DFT results

compound  symmetry  case  method  remark  result
ferroelectric orthorhombic HfO$_{2}$  -  Ta-C pair ($\mathrm{Ta_{Hf}}$–$\mathrm{C_{O}}$), charge 0, spin 1/2, on the O site with 3 Hf at a mean 2.10 Å, about C1 symmetry, nucleus: O with 3 Hf at 2.03 to 2.13 Å, 2.91 Å from the atom with the most spin  PBEsol on HSE06 geometries  this charge is never the stable one; the electron may be partly the host's own  ¹⁷O Fermi contact term -7.83 MHz; electron–nuclear dipolar coupling constant T for ¹⁷O (A∥ = A$_{iso}$ + 2T) -2.96 MHz; ¹⁷O quadrupolar coupling constant C$_{Q}$ 1.55 MHz; Voronoi atomic spin population ρ 0.019 electrons
reaction ScHCp2* → ScCp2* + H* on Al/Sc-terminated Al3Sc(111)  -  -  harmonic transition-state theory on optB88-vdW//rev-vdW-DF2  the same calculation in rev-vdW-DF2 missed its lab check on barriers; an adsorbate's ring lies on the surface, and has nearly left its metal  log10(k$_{f}$/s⁻¹) at 200 °C 11.4; log10(k$_{f}$/s⁻¹) at 300 °C 11.7; log10(k$_{f}$/s⁻¹) at 400 °C 11.9
decomposition of AlH(CH$_{3}$)$_{2}$* to Al(CH$_{3}$)$_{2}$* + H* over Al/Ir-terminated IrAl(110) in the presence of preadsorbed atomic fluorine (9.8 atoms/nm²)  -  1.02 nm² surface supercell  RPBE//rev-vdW-DF2  the surface itself rearranges; an adsorbed state may be short-lived; the layer has a lower arrangement that the search missed; the saddle has no imaginary mode on a rigid slab; the layer rearranges into a higher form than its reference, and a lower one may exist; the search may have missed a lower arrangement of the layer; may include a further rebuilding of the surface  reverse barrier referenced to the products adsorbed separately 0.70 eV
bare Al(111)  -  surface Al atom (bonded to H and 9 Al; level with the adsorbate-free surface's top heavy atom; one of 2 alike) beside the adsorbed product of the step H2 → H* + H* (H2 dissociates at a bond to H), coverage 0.91 per nm²  PBEsol ΔSCF on r2SCAN+rVV10 geometries  its lab check passed, but had no case like this; the product may have lower forms  Al 2p3/2 core-level binding energy relative to E$_{F}$ (calibrated against one experimental peak) 72.79 eV; Al 2p3/2 binding energy shift relative to the substrate peak 0.15 eV
4H-SiC  -  vacancy-Mg pair ($\mathrm{Va_{Si}}$–$\mathrm{Mg_{Si}}$), kk configuration on Si sites, total magnetic moment 1 μ_B for q = -1 and 2 μ_B for q = -2, metastable configuration for q = -2  HSE06 hybrid DFT  the same atoms are lower as another defect; may be a broken-symmetry spin state; the spin is unsure; the pair isn't bound at some charges; such values missed their lab check  emission FWHM at 0 K for electron capture in charge state -1 0.32 eV; emission linewidth at 0 K for hole capture by the -2 charge state 0.39 eV
the aqueous equilibrium [TeO(OH)2(H2O)] + C4H6O6 ⇌ [Te(C4H4O6)(OH)2] + 2 H2O  -  ligand, in any protonation state: L-tartrate  LC-ωPBE-D3(BJ)/SMD//B3LYP-D4 with no outer waters  not checked against measurements, and ωB97M-V/SMD's mean absolute error on binding constants is 9.3 log units  log K value for the reaction at 25 °C 7.2
Na$_{2}$Si$_{2}$O$_{5}$ glass  -  one triplet O2 molecule, most stable location in one simulation box, center-to-nearest-atom distance in undisturbed glass: 2.32 Å, shortest contact: O···Na 2.45 Å  r2SCAN+rVV10  not checked against measurements; a learned potential made the glass; the search can miss sites where the gas takes an electron or reacts  solution energy (relative to the free gas, negative if bound) -0.02 eV; zero-point vibrational energy (ZPVE) correction to the solution energy 0.04 eV
protolytic elimination of HCl from Sn(OH)Cl$_{3}$ + H$_{2}$O to form Sn(OH)$_{2}$Cl$_{2}$ in the gas phase  -  -  PBE0-D3(BJ)//ωB97X-D3(BJ)  -  reaction enthalpy ΔH$_{r}$ (298 K) 57.7 kJ mol⁻¹
TiBr$_{4}$ adsorbed on an aluminum-terminated Al$_{3}$Ti(110) slab precovered with 17.1 hydrogen atoms per nm²  -  1.4 nm² surface supercell  RPBE//rev-vdW-DF2  the same calculation in rev-vdW-DF2 missed its lab check on clean surfaces; the search may have missed a lower arrangement of the layer  energy of adsorption (negative = exothermic) -0.24 eV
metal-insulator-metal stack (amorphous Al$_{2}$O$_{3}$, TaN(001) electrodes, O excess of 4.8 atoms/nm²)  -  N atom (bonded to 4 Ta at 2.03 to 2.38 Å and 1 La at 2.51 Å; bonded to the added La; in the electrode's outer plane) at La on Ta's site (0.8 Å outside the electrode's outer plane) in a stack  LAK ΔSCF on r2SCAN geometries  atoms' shifts narrowly missed their lab check; one small model of the interface; the stack has a lower, rebuilt form; includes a wider rearrangement of the stack; atoms move off their sites  N 1s core-level shift relative to the same atom in the defect-free structure -0.91 eV
non-crystalline In–Ga–Zn oxide with [In]:[Ga]:[Zn] = 1:3:2  -  Ga atom (bonded to 4 O; 2.36 Å from the defect) at an O vacancy (charge +2; the missing O was bonded to 3 Ga; nearest metals Ga at 1.9 Å, Ga at 2.1 Å, Ga at 2.4 Å, Ga at 3.3 Å and Ga at 3.3 Å)  r2SCAN meta-GGA  not checked against measurements; a learned potential made the glass; includes a lasting rearrangement of the glass; without the cell's charged background, about 0.2 eV higher per unit of positive charge; with the core hole its sign may differ  initial-state contribution to the Ga 1s binding energy shift from the average over Ga atoms in the defect-free film 0.26 eV; ΔE$_{B}$(Ga 1s, initial state) with respect to the same site in the defect-free cell -0.29 eV
HfSiO$_{4}$  #141  Mn atom occupying a Hf lattice site ($\mathrm{Mn_{Hf}}$), charge -1, spin 2, about C2v symmetry, nucleus: Hf with 8 O at 2.01 to 2.28 Å, 3.64 Å from the atom with the most spin, mean of 2 alike  PBEsol on HSE06 geometries  -  Voronoi atomic spin population ρ 0.004 electrons
amorphous gallium zinc oxide with an atomic Ga:Zn ratio of 5:1  -  Ga atom (with a share of the trapped electrons; neighbours O at 1.84, 1.92 and 1.98 Å; nearest metal Ga at 2.40 Å; 1.66 Å from the defect) at an O vacancy holding one H (charge -1; as H on metal; the missing O was bonded to 3 Ga; nearest metals Ga at 1.6 Å, Ga at 1.7 Å, Ga at 2.1 Å, Ga at 3.2 Å and Ga at 3.6 Å)  LAK on r2SCAN geometries  such values missed their lab check; a learned potential made the glass; metals trap two of the electrons  C_Q(⁷¹Ga) -28.9 MHz; quadrupole asymmetry parameter η 0.62
monoclinic ZrO$_{2}$  -  vacancy-Ta pair ($\mathrm{Va_{O}}$–$\mathrm{Ta_{Zr}}$), charge 0, spin 1/2, on the O site with 4 Zr at a mean 2.21 Å, about C1 symmetry, nucleus: O with 4 Zr at 2.11 to 2.34 Å, 3.89 Å from the atom with the most spin  HSE06 hybrid DFT  -  smallest-magnitude principal value of the ¹⁷O hyperfine tensor -0.47 MHz; principal component of A(¹⁷O) with the second-largest magnitude -0.81 MHz; largest-magnitude principal value of the ¹⁷O hyperfine tensor -6.38 MHz; core contribution to the ¹⁷O Fermi contact term 1.18 MHz
amorphous In-Ga-Zn oxide (In:Ga:Zn = 2:1:2)  -  O atom (neighbours Ga at 1.95 Å (which has 4 O), Ga at 1.99 Å (4 O), Zn at 2.11 Å (5 O), In at 2.33 Å (5 O); 1.64 Å from the defect) at an O vacancy (charge +2; the missing O was bonded to 2 In, 1 Ga and 1 Zn; nearest metals Ga at 1.6 Å, Zn at 1.9 Å, In at 2.5 Å, In at 2.7 Å and In at 3.3 Å)  HSE06 ΔSCF on r2SCAN geometries  not checked against measurements; a learned potential made the glass; includes a lasting rearrangement of the glass; without the cell's charged background, about 0.2 eV higher per unit of positive charge  ΔBE(O 1s) relative to the O mean in the defect-free film 0.82 eV
non-crystalline In–Ga–Zn oxide with [In]:[Ga]:[Zn] = 1:1:4  -  In atom (neighbours O at 2.10, 2.11, 2.12, 2.15 and 2.23 Å; nearest metal Zn at 2.98 Å; 4.83 Å from the defect) at an O vacancy holding one H (charge 0; as H on metal; the missing O was bonded to 1 Ga and 2 Zn; nearest metals Zn at 1.7 Å, Ga at 1.8 Å, Zn at 2.1 Å, Zn at 3.1 Å and Zn at 3.2 Å)  HSE06 on r2SCAN geometries  a learned potential made the glass; it may ionize in a larger cell; this form is never the stable one in HSE06  s-orbital spin population in the atom's PAW sphere 0.005 electrons; p spin population ρ$_{p}$ inside the atom's PAW sphere 0.002 electrons; d spin density integrated over the atom's PAW sphere 0.001 electrons
zinc blende InP  -  antisite In on the P sublattice ($\mathrm{In_{P}}$), charge -1, spin 1/2, about Cs symmetry, nucleus: In with 3 P at 2.56 to 2.61 Å and 1 In at 2.65 Å, 2.65 Å from the atom with the most spin, mean of 2 alike  HSE06 hybrid DFT  the isotropic part lacks core polarization  A(¹¹⁵In) principal value (smallest in magnitude) 113 MHz; indium-115 hyperfine tensor eigenvalue with the second-largest absolute value 121 MHz; principal ¹¹⁵In hyperfine coupling constant of largest magnitude 171 MHz
hydroxylated MgO(111), with 13.1 bridging OH per nm²  -  N atom (bonded to 2 C and Hf) of intact adsorbed Hf(NMe2)4, coverage 1.09 per nm²  r2SCAN on r2SCAN+rVV10 geometries  -  atoms-in-molecules (AIM) charge on N in the ground state -1.28 e; N Bader charge (core-hole state, incl. hole charge) -1.21 e; increase in the adsorbate's Bader electron population with the core hole (an overestimate of the charge transfer) 0.14
amorphous indium gallium oxide with an atomic In:Ga ratio of 1:5  -  O atom (bonded to 3 Ga; 2.39 Å from the defect) at an O vacancy holding one H (charge +1; as H on metal; the missing O was bonded to 4 Ga; nearest metals Ga at 1.9 Å, Ga at 2.1 Å, Ga at 2.5 Å, Ga at 2.7 Å and Ga at 3.0 Å)  r2SCAN meta-GGA  not checked against measurements; a learned potential made the glass; the structure isn't a minimum in HSE06; includes a lasting rearrangement of the glass; without the cell's charged background, about 0.2 eV higher per unit of positive charge; with the core hole its sign may differ  initial-state contribution to the O 1s binding energy shift from the average over O atoms in the defect-free film 0.29 eV; ΔE$_{B}$(O 1s, initial state) with respect to the same site in the defect-free cell 0.16 eV
added Rh atom in a-Sc$_{2}$O$_{3}$  -  charge state +1, E$_{F}$ at midgap, averaged over the lowest-energy site of each cell  DD-PBE0 on r2SCAN geometries  not checked against measurements; a learned potential made the glass; the glass settled further in some cells  formation energy with μ_Rh set to the energy of an isolated Rh atom -2.85 eV
(101) surface of α-cristobalite SiO$_{2}$ with a single-silanol density of 4.9 nm⁻²  -  C atom (in C4H12NO3Si; bonded to N and 3 C) of the adsorbed product of the step O-SiH2(NHtBu)* + O3 → O-SiH(NHtBu)(OOOH)* (earlier: SiH2(NHtBu)2 binds at O-H and loses NHtBu as tBuNH2), areal coverage of 0.61 per square nanometer  r2SCAN+rVV10  the product may have lower forms  length of the C–N bond 1.50 angstrom; shortest C–C bond length 1.52 angstrom; maximum bond distance r$_{max}$(C–C) 1.53 angstrom; z coordinate relative to the highest non-hydrogen atom of the slab without adsorbate 2.3 angstrom
[Pd(C$_{10}$H$_{12}$N$_{2}$O$_{8}$)]²⁻ dissolved in water  -  square planar, singlet, ligand bound by 2 amine N and 2 carboxyl O; ligand, in any protonation state: ethylenediaminetetraacetate  ωB97M-V/SMD//B3LYP-D4 with no outer waters  -  WBI(Pd–N_amine) 0.40; smallest Wiberg index between palladium and a coordinated carboxyl oxygen 0.30; highest Wiberg bond index for coordination of the ligand's carboxyl oxygen to palladium 0.31
AlF$_{3}$  -  F primary knock-on atom (PKA), 176-atom α-AlF$_{3}$ supercell at 0 K, 2-fold Al-coordinated recoil atom, kicked ≈3° from a bond, back away from the neighbour, 29° to the nearest bond, 57° off the c axis, b = 0.8 Å for the F atom 5.0 Å ahead  r2SCAN molecular dynamics  -  max. KE of any other atom (E$_{PKA}$ = 35.7 eV) 8.9 eV; max. KE of any other atom (E$_{PKA}$ = 39.1 eV) 9.5 eV; max. KE of any other atom (E$_{PKA}$ = 42.8 eV) 10.1 eV
the gas-phase oxidative addition Rh(C2H4)(acac) + H2S → RhH(C2H4)(acac)(SH)  -  acac: acetylacetonate  transition-state theory with Eckart tunneling on r2SCAN-D4//ωB97X-D3(BJ)  the same calculation in ωB97M-V missed its lab check on rates; in ωB97M-V at 300 °C it's limited by collisions, so only an upper bound; overstated, as the saddle lies below the reactants; may be far slower at low pressure  log₁₀ of the rate coefficient in cm³ molecule⁻¹ s⁻¹ at 100 °C in the high-pressure limit -9.4; log₁₀ of the rate coefficient in cm³ molecule⁻¹ s⁻¹ at 200 °C in the high-pressure limit -9.3; log₁₀ of the rate coefficient in cm³ molecule⁻¹ s⁻¹ at 300 °C in the high-pressure limit -9.3; log₁₀ of the rate coefficient in cm³ molecule⁻¹ s⁻¹ at 400 °C in the high-pressure limit -9.3